Computed values

With the learned potential PET-MAD, at its own relaxed structure and not DFT's, we obtain for monoclinic HfYSbO5 (space group P21/c) a volume V after geometry optimisation with a machine-learned force field of 12.91 Å³/atom, an E_f (MLIP energies, MLIP-relaxed geometries) of -3.008 eV atom⁻¹ and a machine-learned force field energy above the hull of competing phases at MLFF-optimised geometries of 126 meV/atom.

Calculations on monoclinic Mg3O5Se (space group P2/c) with r²SCAN+rVV10 yield an average volume per atom of 10.4 Å³/atom.

Calculations on the (331) face of L21 SnTiCo2 with DFT (r2SCAN) yield a work function of 3.87 eV.

With DFT (r2SCAN), we obtain for monoclinic Al2Ge2O7 (space group C2/c) a rigidity modulus of 67 GPa and an elastic modulus of 171 GPa.